First-principles data

We ran r²SCAN on Ba₃SrHg₂ in P4/mmm, #123 and found that its energy of formation is -0.4 eV/atom. When NiTi₂O₅ in Cmc2₁, #36 is calculated with r2SCAN+U, the energy of formation is -2.7 eV/atom.